DFT results

B3LYP-D4/C-PCM with no outer waters predicts that [Cd(OH)3(H2O)]⁻(aq) (distorted tetrahedral, singlet) has a d(Cd–OH) of 2.161 Å and a length of the Cd–O(aqua) bond of 2.485 Å.